When a Zn₃S₂Se(112̄0) slab (P3m1, No. 156) (3.9 Å film) is calculated with LDA, the calculated E_g is 2.6 eV.
We ran HSE06 on a freestanding sheet of Ga₂SeS and found that its electron affinity is 3.3 eV.
When NbRu2Ti (Fm-3m) is calculated with PBE, the average v_F is 3.429 10⁵ m/s.
We ran SevenNet-0 (machine-learned potential) on a HfNi₂Sb(101̄0) slab (P6₃/mmc, No. 194) (3.7 Å film) and found that its surface energy is 1.8 J/m².
We ran r2SCAN on V₂Mo₈Ge₃Si₃ (C2, No. 5) and found that its cell length a is 10.84 angstrom, its lattice parameter b is 9.721 angstrom and its unit-cell parameter c is 4.844 angstrom.
We ran r2SCAN on a neutral H interstitial in W2MoSi6 (C222) (36-atom cell, from the pure elements) and found that its energy of formation is 2.4 eV.
When the (110) surface of MnAuZn2 (P4/mmm) (3.9 Å film) is calculated with PBEsol, the mean density of states in a window of roughly ±0.2 eV centred on E_F is 0.656 states/eV per atom, the electron spin polarization in an energy window around E_F is -51.15 % and the largest local magnetic moment (spin contribution) is 3.534 Bohr magnetons.
We ran PBE on a neutral As-on-Ga antisite in zinc-blende GaAs (F-43m) (32-atom cell, As-rich) and found that its energy of formation is 1.2 eV.